Computed values

DFT-PBEsol predicts that HfPbSe3 (space group P-1, no. 2) (remark: doubtful: the gap is so narrow that the bands may be crossed or inverted) has a theoretical band gap of 0.04 eV.